DFT results

When the (11-20) surface of AuCoIn4 in R-3m (film 9.1 angstroms in thickness) is calculated with MACE-MPA-0 (machine-learned potential), the surface energy is 0.73 J/m².